DFT results

When HfO2 (polar orthorhombic, No. 29) doped with Sc on 6.25% of cation sites and F on 3.12% of anion sites (σ = 0, one Hf30Sc2O62F2 SQS supercell, coherent polarization reversal with polar/spacer layer exchange) is calculated with r²SCAN (remark: not checked against measurements; another path to the same state is lower), the transition-state energy for polarization switching, relative to the initial polar state is 78.2 meV per formula unit.
When Ce-substituted Hf0.5Zr0.5O2 (monoclinic, P21/c) with a Ce cation fraction of 6.25% (coherent with the (111) plane of the polar phase at +3% biaxial strain, in its own most stable orientation, one SQS supercell (Hf15Zr15Ce2O64)) is calculated with r2SCAN+rVV10, the average Bader charge per Ce atom is 2.41 e, the average Bader charge per Hf atom is 2.72 e, the average Bader charge per Zr atom is 2.68 e and the average Bader charge per O atom is -1.34 e.
We ran B2GP-PLYP-D3(BJ)//ωB97X-D3(BJ) on the gas-phase dissociative ionization e⁻ + PtBr2(CO) → PtBr2 + CO⁺ + 2 e⁻ (remark: not checked against measurements) and found that its thermodynamic threshold (T = 0 K) is 15.90 eV.
We ran r2SCAN+rVV10 on the reaction HfCl4 → HfCl3* + Cl* at a full inhibitor layer of HCOOH (bound by HCOOH → CHO2* + ½ H2; 7.6 per nm²) on Ru(0001) (clean surface) (cell footprint 1.57 nm²) (remark: not checked against measurements; from a constrained structure, not a true saddle; the inhibitors move aside, over an unknown barrier) and found that its apparent activation energy relative to the separated reactants is 0.18 eV, its energy barrier with respect to the adsorbed state is 1.34 eV and its increase in TS energy caused by the inhibitor, relative to the uninhibited surface, each at its best site is 3.00 eV.
We ran r²SCAN on Mg/Nb co-substituted wurtzite GaN with cation-site fractions of 8.33% Mg and 4.17% Nb (no applied stress, one SQS realization with cell contents Ga42Mg4Nb2N48) (remark: not checked against measurements) and found that its thickness-mode electromechanical coupling coefficient kt² is 2.1 %.
We ran PBE0-D3(BJ) on the gas-phase reaction [In(OtBu)]2 → 2 In(OtBu) (remark: not checked against measurements) and found that its Δ_dissH(298 K) is 141.2 kJ mol⁻¹ and its molar reaction entropy Δ_rS_m at 298 K and 1 bar is 204 J/(mol K).
When N on O's site in amorphous Ga-Zn oxide (Ga:Zn = 1:5) (at an O site originally bonded to Ga at 1.82 Å, Zn at 1.96 Å, Zn at 2.02 Å, Zn at 2.38 Å) is calculated with HSE06 (remark: a learned potential made the glass; not checked against measurements, and a related check on crystals missed; one site in one model), the reaction energy ΔE for V_O (charge 0) + ½N2 → filled site (charge -1) with EF at the conduction band minimum (negative if favourable) is 0.08 eV and the reaction energy ΔE for V_O (charge +2) + ½N2 → filled site (charge -1) with EF at the conduction band minimum (negative if favourable) is -1.41 eV.
We ran scalar-relativistic r2SCAN on an isolated Cl⁰–Pb⁰ atom pair (lowest-energy state found, ratio of the interatomic potential to the unscreened nuclear repulsion) (remark: not checked against measurements) and found that its screening function at an interatomic distance of 0.7 Å is 0.0236, its screening function at an interatomic distance of 0.8 Å is 0.0164 and its screening function at an interatomic distance of 0.9 Å is 0.0116.
When lone iron atom on a free-standing one-layer 1H-NbS2 membrane with one missing S atom in the top face is calculated with RPBE on rev-vdW-DF2 geometries (remark: not checked against measurements; a trap on the path costs more to leave; assumes that the spin changes freely), the penetration barrier from above, relative to the landing site is 1.66 eV and the penetration barrier from below, relative to the landing site is 2.02 eV.
When the reaction N-H* + Ru(acac)3 → N-Ru(acac)2* + Hacac (Ru(acac)3 = tris(acetylacetonato)ruthenium) at a full inhibitor layer of acetic acid (bound by AcOH + NH2* → C2H3O2* + NH3; 4.3 per nm²), less one molecule per cell, on NH2/NH-terminated amorphous Si3N4 (4.3 NH2/nm², 4.3 NH/nm²) (A = 1.16 nm², P = 10 Pa) is calculated with transition-state theory on rev-vdW-DF2//r2SCAN+rVV10 (remark: not checked against measurements; from a constrained structure, not a true saddle; its edge-sharing tetrahedra may be unusually reactive; one patch of a glass that a learned potential made; the slab has a lower form; with estimated vibrations), the Arrhenius activation energy of the reaction from the adsorbed state at 250 °C is 2.78 eV, the log k (base 10, k in s⁻¹) for the surface reaction from the adsorbed state at 250 °C is -15.2 and the lg of the reactive collision probability at the surface at 250 °C is -25.4.
When a vacant N site near the interface of SiO2 on Si3N4 (within a-Si3N4, 1.1 Å beyond interface 2, first shell of 3 Si) is calculated with HSE06 (remark: one site in one model; shallow levels aren't counted; the defect moves or rebonds away from this site), the equilibrium charge state for EF = E_VBM of a-Si3N4 is 1 e and the thermodynamically stable charge state for EF at the a-Si3N4 CBM is -1 e.
We ran GGA-PBEsol on Si2W [I4/mmm, no. 139] (C11b structure, equibiaxial tension in the (110) plane, out-of-plane stress relaxed) (remark: not checked against measurements; in r2SCAN an instability sets in before the peak) and found that its theoretical biaxial strength at the first true-stress peak is 36.4 GPa and its biaxial engineering strain at peak stress is 15 %.
We ran r2SCAN with HSE06 band edges on Mo on Y's site in rhombohedral YOF [R-3m] (remark: a charge may not be stable; the carriers may be the host's own) and found that its lowest thermodynamically stable charge state is -3 e.
When the reaction HCHO* → CH2* + O* on Mo5Si3(110) is calculated with non-spin-polarized r2SCAN+rVV10//rev-vdW-DF2 in VASP (remark: the same calculation in rev-vdW-DF2 missed its lab check; these minima needn't be the lowest), the forward barrier height from the neighboring reactant-side minimum to the saddle point is 1.166 eV and the Ea,rev from the local minimum directly following the TS is 2.099 eV.
We ran r2SCAN + T-matrix and Boltzmann transport on Sb_Ga in GaP (charge state +2, free-carrier scattering neglected, defect concentration 1 × 10²⁰ cm⁻³) (remark: this method missed its lab check on dopants that give free carriers; the defect's scattering is probably a little low) and found that its average phonon-defect scattering rate at 0.5 THz is 0.0068 ns⁻¹, its average phonon-defect scattering rate at 1 THz is 0.13 ns⁻¹, its average phonon-defect scattering rate at 1.5 THz is 0.87 ns⁻¹, its average phonon-defect scattering rate at 2 THz is 4.7 ns⁻¹ and its average phonon-defect scattering rate at 3 THz is 52 ns⁻¹.
We ran DD-PBE0 on HSE06 geometries on Mg_Sn in rutile O2Sn [P42/mnm, no. 136] (charge -1, spin 1/2, about Cs symmetry, nucleus: Sn with 6 O at 2.01 to 2.08 Å, 4.66 Å from the atom with the most spin) and found that its Voronoi spin population of the atom is 0.000 electrons.
When gas-phase fragmentation of the RhCl2(NH2)⁻ anion to RhCl2⁻ and neutral NH2 is calculated with ωB97M-V//ωB97X-D3(BJ) (remark: not checked against measurements; unsure, as CCSD(T) disagrees), the reaction energy for dissociation at 0 K is 1.85 eV.
When gaseous ZrF(OH)⁻ (doublet, anion of: fluoro(hydroxo)zirconium) is calculated with ωB97X-D3(BJ), the energy of zero-point vibrations is 0.363 eV.
When wz-GaN ((0001) film, +2% biaxial strain, homogeneous polarization switching via the h-BN-like structure) is calculated with GGA-PBEsol (remark: not checked against measurements), the transition-state energy for polarization switching, relative to the initial polar state is 464.2 meV per formula unit.
When interstitial H next to interstitial H in theta-Al2O3 [C2/m] (in its lowest form at each charge) is calculated with HSE06 (remark: the pair may not be bound; not checked against measurements), the (0/2-) transition level above the valence band is 5.07 eV, the pressure coefficient of the energy separation from the VBM up to the (0/-2) level is 15 meV/GPa and the pressure coefficient of EC − ε(0/-2) is 31 meV/GPa.
We ran GGA-PBEsol on La7Ni3 [P63mc, no. 186] (r2SCAN-relaxed structure) and found that its average carrier speed at the Fermi level is 2.02 ×10⁵ m/s.
When single K atom on a suspended 1T-PtSe2 monolayer containing a single Pt vacancy (landing site when arriving from above, periodic 47-atom sheet) is calculated with r2SCAN+rVV10, the HOMO energy relative to the vacuum level on the atom's side is -4.08 eV and the lowest unoccupied eigenvalue aligned to the electrostatic vacuum potential on the atom's side is -3.78 eV.
When V_O in amorphous In-Ga-O (In:Ga = 1:2 at. ratio) (180-atom supercell, sample 8, EF at the CBM, referenced to ½O2) is calculated with HSE06 (remark: a learned potential made the glass; not checked against measurements; corrected for the glass's own relaxation), the formation energy E^f[X^q] of the lowest-energy site, q = +2 is 2.06 eV.
When W_i in monoclinic HfO2 (charge -1, spin 1/2, about C1 symmetry, nucleus: O with 3 Hf at 2.13 to 2.21 Å and 1 W at 2.14 Å, 2.14 Å from the atom with the most spin) is calculated with HSE06 (remark: the sign means little, as η is near 1), the electric quadrupole interaction constant eQV_zz/h of O-17 is -2.64 MHz and the η is 0.98.
We ran rev-vdW-DF2 on r2SCAN+rVV10 geometries on one Kr atom in a-SiO2 (bottleneck geometry for a single cell: centre to nearest atom of the empty glass 2.18 Å, ring composition 9 Si and 9 O, shortest guest–glass separation Kr···O 2.70 Å) (remark: not checked against measurements; a learned potential made the glass) and found that its energy barrier for permeation from the gas phase to the highest saddle point on the most favourable path through the glass is 1.75 eV and its migration barrier from the lowest-energy site to the highest saddle point on the most favorable path through the glass is 2.11 eV.
We ran r2SCAN+rVV10 on one He atom on free-standing monolayer 1H-WSe2 with two Se vacancies, one in each face and as close as they can be (remark: r2SCAN+rVV10 missed its lab check on the few such cases measured; bonds of the sheet break open) and found that its energy of the penetration transition state with respect to the free gas is 4.14 eV and its diffusion barrier through the sheet, starting from the physisorption site is 4.16 eV.
We ran HSE06 ΔSCF on r2SCAN+rVV10 geometries on a C atom (bonded to 2 H and C, and to Al of the surface) of intact adsorbed C2H4 on bare AlN(10-10) (coverage 1.08 per nm²) (remark: not checked against measurements) and found that its BE(C 1s) − BE(C 1s, C bonded to 2 H and C in C2H4 gas) is -2.95 eV.
When single lead atom on free-standing graphene with a V6 hexavacancy (one ring) is calculated with RPBE on r2SCAN+rVV10 geometries (remark: the same calculation in r2SCAN+rVV10 missed its lab check), the binding strength at the deepest site, measured from the isolated atom (positive if bound) is 5.00 eV, the energy of the transition state for crossing the sheet, with the free atom as zero is -4.98 eV, the energy at the most stable site relative to an adatom on the pristine sheet is -5.02 eV and the ETS for penetration vs. adatom on the pristine sheet is -5.01 eV.
We ran r²SCAN on a Ga atom (bonded to 4 O; 3.73 Å from the defect) at interstitial H (charge -1; as H on metal; nearest metals Ga at 1.6 Å, In at 1.8 Å, Ga at 3.3 Å, In at 3.3 Å and In at 3.5 Å) in In-Ga-O in the amorphous phase (In:Ga at. ratio 1:1) (remark: not checked against measurements; a learned potential made the glass; usually not the lowest form at this charge; includes a lasting rearrangement of the glass; without the cell's charged background, about 0.2 eV higher per unit of positive charge; with the core hole its sign may differ) and found that its Ga 1s BE shift (initial state only) vs. mean Ga BE of the defect-free film is -0.44 eV and its defect-induced initial-state shift in the Ga 1s binding energy of the same atom is -0.11 eV.
We ran GGA-PBEsol on B4Ir3Zr [P63/m, no. 176] (r2SCAN-relaxed structure) and found that its average carrier speed at the Fermi level is 3.54 ×10⁵ m/s.
When the unimolecular gas-phase decomposition of W(CO)5(OH2) to W(CO)5 + H2O is calculated with r2SCAN-D4//ωB97X-D3(BJ) (remark: not checked against measurements), the 0 K bond dissociation energy is 0.96 eV.
We ran B2GP-PLYP-D3(BJ)//ωB97X-D3(BJ) on gaseous TiF4(OH2) (name: aquatetrafluorotitanium) (remark: not checked against measurements; DFT may falsely share the charge between the ion's pieces) and found that its first adiabatic ionization energy (cation fragmented but still loosely held together) is 11.79 eV.